Simulation summary

Task: estimate the binary-encounter-Bethe (BEB) theory on Hartree-Fock orbitals with an ωB97M-V threshold result for gaseous CH3Cl (name: chloromethane) (remark: not checked against measurements).
Answer: total electron-impact ionization cross section at 12 eV 0.164 Å², total electron-impact ionization cross section at 15 eV 0.852 Å², total electron-impact ionization cross section at 20 eV 2.29 Å², total electron-impact ionization cross section at 30 eV 4.36 Å², total electron-impact ionization cross section at 50 eV 6.05 Å² and total electron-impact ionization cross section at 70 eV 6.36 Å²

Task: estimate the r2SCAN+rVV10//rev-vdW-DF2 result for Al–F scission in adsorbed Al(N(CH3)2)3F yielding surface-bound Al(N(CH3)2)3 and F fragments on Al-terminated γ-TiAl(110) (remark: this method puts whole depositions too far uphill; the slab's lower magnetic state isn't used).
Answer: reaction energy (each species adsorbed separately) 0.25 eV

Q: What does transition-state theory on optB88-vdW//r2SCAN+rVV10 give for the reaction OH* + triazole → C2H2N3* + H2O (triazole = 1,2,4-triazole) on amorphous SiO2 film surface with an areal OH density of 4.1/nm² (1.45 nm² supercell, gas pressure 10 Pa) (remark: not checked against measurements; one patch of a glass that a learned potential made; the slab has a lower form)?
A: The Arrhenius activation energy of desorption of the gaseous product (250 °C) is 0.64 eV and the log10 of the rate constant of desorption of the gaseous product in s⁻¹ (250 °C) is 9.2.

Q: What does HSE06 on r2SCAN geometries give for an O atom (bonded to 3 Ga; 2.55 Å from the defect) at interstitial H (charge +1; as a hydroxyl; nearest metals Ga at 2.5 Å, Ga at 2.5 Å, Ga at 2.7 Å, Ga at 2.8 Å and Ga at 3.1 Å) in non-crystalline In-Ga oxide of metal composition In:Ga = 1:5 (remark: such values missed their lab check; a learned potential made the glass)?
A: The quadrupole coupling C_Q of ¹⁷O is 5.22 MHz.

Q: What does ωB97M-V without VV10//ωB97X-D3(BJ) give for gaseous Si(OH)3(OEt) (name: ethoxytrihydroxysilane)?
A: The dipole moment is 0.38 D.

Task: estimate the ωB97M-V/SMD//B3LYP-D4 result for the aqueous cleavage of the Si-O bond of Si(OSiH3)F2-OSiH3 (a cluster model of SiO2) by NH3 (3 further explicit waters, etchant at 1 mol/L, associative path) (remark: this method missed its lab check).
Answer: electronic energy of the reactant complex relative to the separated reactants -30.5 kJ/mol, electronic energy of the first transition state relative to the separated reactants (Si-N forms) -20.7 kJ/mol, electronic energy of the first intermediate relative to the separated reactants (adduct) -64.3 kJ/mol, electronic energy of the second transition state relative to the separated reactants (Si-O forms) -43.0 kJ/mol, electronic energy of the second intermediate relative to the separated reactants (adduct) -71.5 kJ/mol and electronic energy of the third transition state relative to the separated reactants (3 H transfers) -34.4 kJ/mol

Q: What does harmonic transition-state theory on rev-vdW-DF2 give for Cl* + H2O* → OH* + HCl* on Si-terminated tetragonal WSi2(112) (remark: this method missed its lab check on barriers; a lower minimum lies just before the saddle)?
A: The log10 of the forward rate constant in s⁻¹ (200 °C, per site at unit coverages) is 10.3, the log10 of the forward rate constant in s⁻¹ (300 °C, per site at unit coverages) is 10.5 and the log10 of the forward rate constant in s⁻¹ (400 °C, per site at unit coverages) is 10.7.

Q: What does r2SCAN-D4//ωB97X-D3(BJ) give for the gas-phase dissociative ionization e⁻ + SO2Br → SOBr + O⁺ + 2 e⁻ (remark: not checked against measurements)?
A: The thermochemical threshold energy at 0 K is 17.61 eV.

Task: estimate the r2SCAN ΔSCF on r2SCAN+rVV10 geometries result for a C atom (in CH3Zn; bonded to 3 H and Zn) of reacted ZnMe2 (split into CH3Zn (on Si) and CH3 (on Si)) on clean Si(100)-p(2×2) surface with asymmetric dimers (θ = 0.85 nm⁻²) (remark: not checked against measurements; other products may be lower).
Answer: core-level C 1s binding-energy shift (relative to C bonded to 3 H and Zn in gaseous ZnMe2) -1.03 eV, initial-state part of the C 1s shift (relative to C bonded to 3 H and Zn in gaseous ZnMe2) 0.60 eV and final-state (screening) part of the C 1s shift (relative to C bonded to 3 H and Zn in gaseous ZnMe2) -1.63 eV

Q: What does HSE06 give for Zn migration by the interstitial mechanism in 3C-SiC (F-43m) (path: the lowest for long-range travel, charge +2) (remark: not checked against measurements)?
A: The lowest principal value of the saddle's elastic dipole less the ground state's orientation average (positive if it expands the crystal) is -7.6 eV, the middle principal value of the saddle's elastic dipole less the ground state's orientation average (positive if it expands the crystal) is 6.2 eV and the highest principal value of the saddle's elastic dipole less the ground state's orientation average (positive if it expands the crystal) is 6.2 eV.

Q: What does r2SCAN ΔSCF on r2SCAN+rVV10 geometries give for a surface Ir atom (bonded to H and 9 Ir, and to Si of the adsorbate; 1.1 Å below the adsorbate-free surface's top heavy atom; one of 2 alike) beside reacted SiH3(NiPr2) (split into C6H14NSi (on Ir and O), 2 × H (on Ir) and OH (with O from the slab, with no bond to the surface)) on p(2×2)-O/Ir(111) (0.25 ML, fcc hollow) (θ = 0.98 nm⁻²) (remark: its lab check passed, but had no case like this; other products may be lower)?
A: The core-level Ir 4f7/2 binding energy (from the Fermi level, calibrated to one measured line) is 60.65 eV, the core-level Ir 4f7/2 binding-energy shift (relative to the substrate's own line) is -0.16 eV, the initial-state part of the Ir 4f7/2 shift (relative to the substrate's own line) is -0.45 eV and the final-state (screening) part of the Ir 4f7/2 shift (relative to the substrate's own line) is 0.29 eV.

Task: estimate the RPBE ΔSCF on r2SCAN+rVV10 geometries result for a surface W atom (bonded to 10 W, and to C of the adsorbate; 0.1 Å above the adsorbate-free surface's top heavy atom; one of 3 alike) beside reacted CoCp(CO)2 (split into C6H5CoO (on W) and CO (on W)) on adsorbate-free W(110) (θ = 0.88 nm⁻²) (remark: its lab check passed, but had no case like this; other products may be lower).
Answer: core-level W 4f7/2 binding energy (from the Fermi level, calibrated to one measured line) 31.01 eV and core-level W 4f7/2 binding-energy shift (relative to the substrate's own line) -0.38 eV

Q: What does r²SCAN give for Pb solute atom at the [001] symmetric tilt Σ5 (210) grain boundary in face-centred cubic Al (replacing Al at the most open boundary site, coverage of one solute atom per 0.89 nm²) (remark: this method missed its lab check)?
A: The segregation energy from a substitutional site in bulk Al (negative if bound) is -1.27 eV.

Q: What does ωB97M-V/SMD//B3LYP-D4 with no outer waters give for the aqueous conversion of [Sb(NH2OH)(OH)3] (seesaw, singlet, ligand bound by 1 amine N, protonated at O on N) to [Sb(NH2O)(OH)2] (trigonal pyramidal, singlet, ligand bound by 1 O on N) (balanced by liquid water; ligand, in any protonation state: hydroxylamine) (remark: not checked against measurements)?
A: The standard Gibbs energy change at 25 °C is 0.2 kJ/mol.

Q: What does one-shot HSE06 on r2SCAN+rVV10 orbitals and geometries give for a free-standing (-101) film of 8 cation layers cut from monoclinic (P21/c) ZrO2 (with 1 × (O replaced by 2 F) on each face per 35 Å² cell) (remark: not checked against measurements; the k-mesh can miss a band edge)?
A: The ionisation energy (mean of both faces) is 9.36 eV, the electron affinity (mean of both faces) is 3.86 eV and the calculated band gap (counting any surface states) is 5.49 eV.

Q: What does HSE06-D3(BJ)//r2SCAN+rVV10 give for the reaction N-H* + Ru(PhEt)(Et-chd) → N-Ru(Et-chd)(PhEt·H)* (Ru(PhEt)(Et-chd) = (1-ethyl-1,4-cyclohexadiene)(ethylbenzene)ruthenium) at a full inhibitor layer of butanal (bound by butanal → C4H8O*; 0.9 per nm²) on a-Si3N4 with 4.3 NH2/nm² and 4.3 NH/nm² (supercell area of 1.16 nm²) (remark: not checked against measurements; its edge-sharing tetrahedra may be unusually reactive; one patch of a glass that a learned potential made; the slab has a lower form)?
A: The reaction energy (from the separated reactants to the adsorbed products) is 0.15 eV.